* Pd₂Si in P-62m, no. 189, La diffusing by the vacancy mechanism, replacing palladium, with a palladium-site vacancy as its partner: r²SCAN Bader charge of La (at the transition state) 1.54 e, magnetic moment of La (at the transition state) 0 μB, relaxation volume (at the transition state) 21.4 Å³, shortest La-Pd distance (at the transition state) 2.81 Å, shortest La-Si distance (at the transition state) 3.12 Å
* interstitially incorporated La in amorphous GeO₂, net charge +1, mean of the cells: r²SCAN (remark: a learned potential made the glass; charge or spin leaves the guest in some cells) Bader charge of La (at the transition state of migration) 2.29 e, net spin moment (at the transition state of migration) 0.0 μB, distance from La to its nearest atom (at the transition state of migration) 2.10 Å, strain energy of the glass (at the transition state of migration) 7.76 eV